DFT results

Q: What does DD-r2SCAN give for a defect pair of a substitutional In impurity at the Ga site and a N vacancy in wurtzite gallium mononitride (space group P6₃mc) (net spin 0 μB at charge +3 and 1 μB at charge +2) (remark: from an extrapolated curve; such barriers missed their lab check, and real ones can be far lower)?
A: The height of the crossing point above the initial-state minimum in the configuration coordinate diagram, electron capture at q = +3 is 1.65 eV.

Task: estimate the optB88-vdW//rev-vdW-DF2 result for the reaction SiH3SiHSiH3* → SiH3SiH* + SiH3* on Ru/Si-terminated CsCl-type RuSi(110) (remark: the same calculation in rev-vdW-DF2 missed its lab check; a bond is so stretched that an adsorbate may be little more than its pieces; the surface itself rearranges; only an estimate, as no saddle converged).
Answer: activation barrier relative to the adsorbed reactant 0.41 eV